## lone Se atom on a single substrate-free layer of pristine 2D h-BN
r²SCAN+rVV10 results
remark: barely checked against measurements
binding energy (at its deepest site, against the free atom, positive if bound): 0.45 eV

## V_O defect in amorphous In-Zn oxide, In/Zn = 5/1, 174-atom sample no. 4
HSE06 + transition-state theory with r²SCAN prefactors results
remark: a learned potential made the glass; not checked against measurements; corrected for the glass's own relaxation
log10 of the defect's diffusivity in cm²/s (charge +2, at 100 °C): -18.1
log10 of the defect's diffusivity in cm²/s (charge +2, at 200 °C): -14.8
log10 of the defect's diffusivity in cm²/s (charge +2, at 300 °C): -12.6
log10 of the defect's diffusivity in cm²/s (charge +2, at 400 °C): -11.1

## C at the Σ3 (111)[1-10] symmetric tilt grain boundary in bcc Mo, one solute atom per 0.69 nm²
DFT-PBEsol results
remark: the same calculation in r2SCAN missed its lab check
segregation energy from an interstitial site in bulk Mo (negative if bound) (most stable site): -2.40 eV

## rutile cell of 8 TiO$_2$ formula units with 2 Ti replaced with Ga and 1 O atom removed, lowest arrangement found, (001) film at 0% biaxial strain, space group Cm, the ideal rutile cell's axes a ≤ b, single domain at 0 K and fixed strain
r²SCAN+rVV10 with PBEsol's Born charges and ε∞ results
remark: this method missed its lab check; functionals disagree on whether it's polar; undoped rutile TiO2 comes out much too soft
lowest principal static permittivity: 53.0
middle principal static permittivity: 85.8
highest principal static permittivity: 510

## alpha-quartz SiO$_2$ [#154], defect pair of Zr incorporated on the Si sublattice and a Na interstitial defect, charge +1
DFT-r2SCAN results
remark: such values missed their lab check
initial-state O 1s binding-energy shift from the perfect crystal (one atom 3.4 Å from the defect's centre): 1.17 eV
initial-state O 1s binding-energy shift from the perfect crystal (one atom 3.5 Å from the defect's centre): 1.20 eV
initial-state O 1s binding-energy shift from the perfect crystal (one atom 3.6 Å from the defect's centre): 1.22 eV
initial-state Si 2p binding-energy shift from the perfect crystal (one atom 3.7 Å from the defect's centre, the lower in value of 2 sorts there): 0.49 eV
initial-state Si 2p binding-energy shift from the perfect crystal (one atom 3.7 Å from the defect's centre, the higher in value of 2 sorts there): 0.90 eV
initial-state Si 2p binding-energy shift from the perfect crystal (one atom 4.0 Å from the defect's centre): 0.47 eV

## 5-layer stack of H-MoTe2 in AbA CaC AbA CaC AbA stacking, sites lettered from the bottom, anions in capitals
DFT (LDA) results
remark: not checked against measurements
lattice constant (fixed at the lone layer's): 3.465 Å
electrostatic potential step (vacuum above minus below): 0.0 mV
out-of-plane 2D polarization (positive upward): 0.000 pC/m

## CF$_3$⁻ + SiCl$_3$ fragmentation channel in DEA to gaseous Si(CF$_3$)Cl$_3$
ωB97M-V//ωB97X-D3(BJ) results
remark: not checked against measurements
thermochemical threshold energy at 0 K: 1.88 eV

## gas-phase dissociative ionization e⁻ + In(allyl)Me → InMe + allyl⁺ + 2 e⁻
PBE0-D3(BJ)//ωB97X-D3(BJ) results
remark: not checked against measurements
thermochemical threshold energy at 0 K: 8.73 eV

## isolated slab with 6 metal-atom layers built from bulk P42/nmc ZrO$_2$ in the (101) orientation, indexed on a 3.6 × 3.6 × 5.2 Å cell, bare, doped with 1 Al for Zr and 1 interstitial H per 45 Å² cell, dopants in the outermost cation layer
r²SCAN on r²SCAN+rVV10 geometries results
remark: the same calculation in r2SCAN+rVV10 missed its lab check; the doped film is only metastable with the dopants in the middle
segregation energy from the film's middle (negative if favorable): -1.592 eV per Al

## HCl-treated bixbyite In$_2$O$_3$(111) (bare before treatment, 6.8 HCl/nm² adsorbed), reaction HCl(g) → HCl(surface, split or whole), 1.78 nm² cell
r²SCAN+rVV10 results
remark: not checked against measurements; a rebuilt layer, which a real surface needn't reach
mean reaction energy (from zero up to this coverage): -1.63 eV
mean reaction energy (from 5.1 per nm² up to this coverage): -0.98 eV

## clean Ge(001)-2×1, strained by −3.0% in its plane, reaction SiH4(g) → SiH3* + H* (dissociative adsorption) at the two atoms of one dimer (bare Ge and bare Ge), 2.41 nm² cell
HSE06-D3(BJ)//r²SCAN+rVV10 results
remark: not checked against measurements
adsorption energy before reaction (negative if bound): -0.42 eV
reaction energy (from the separated reactants to the product): -1.59 eV

## adsorbate-free Co(0001), surface Co atom (bonded to H and 9 Co; level with the adsorbate-free surface's top heavy atom; one of 3 alike) beside reacted HCl (split into Cl (on Co) and H (on Co)), coverage 1.19 per nm²
RPBE ΔSCF on r²SCAN+rVV10 geometries results
remark: other products may be lower; about the mean of a spin-split line
core-level Co 2p3/2 binding-energy shift (relative to the substrate's own line): -0.11 eV

## amorphous mixed oxide of indium, gallium and zinc in the atomic proportions 1:1:2, O atom (bonded to 2 Ga and 1 Zn; 3.12 Å from the defect) (the lower in shift of 2 such) at an O vacancy (charge +2; the missing O was bonded to 1 In and 2 Ga; nearest metals In at 2.2 Å, Ga at 3.0 Å, Ga at 3.0 Å, Zn at 3.1 Å and Ga at 3.4 Å)
DFT-r2SCAN results
remark: not checked against measurements; a learned potential made the glass; without the cell's charged background, about 0.2 eV higher per unit of positive charge; with the core hole its sign may differ
initial-state O 1s binding-energy shift (relative to its element's mean in the defect-free film): -0.37 eV
initial-state O 1s binding-energy shift (relative to the same atom without the defect): 0.09 eV

## P adatom on free-standing monolayer 2H-WS$_2$
r²SCAN+rVV10 results
most stable charge with Fermi level in mid gap: 0.00 e

## clean ruthenium (0001) surface, reaction Hf(NMe2)4 → C8H23HfN4* + H* (by C-H scission; Hf(NMe2)4 = tetrakis(dimethylamido)hafnium) at a full inhibitor layer of acetylacetone (enol) (bound by Hacac → C5H7O2* + ½ H2; 2.5 per nm²), less one molecule per cell,, 1.57 nm² cell, gas at 10 Pa
transition-state theory on optB88-vdW//r²SCAN+rVV10 results
remark: not checked against measurements; with estimated vibrations
log10 of the rate constant of the reaction from the adsorbed state in s⁻¹ (250 °C): 4.1

## bare (001) surface of monoclinic HfO$_2$, reacted HF (split into F (on Hf) and H (on O)), coverage 0.95 per nm²
r²SCAN on r²SCAN+rVV10 geometries results
remark: the surface is metastable, as it has a lower form; other products may be lower
shift of the vacuum level by the adsorbate (relative to the adsorbate-free surface): 0.26 eV